Simulation summary

formula, space group, system, method, volume [Å³/atom]
CdZn3S4, P3m1, +1.5% biaxial strain in the (10-10) plane, Stillinger-Weber (force field), 21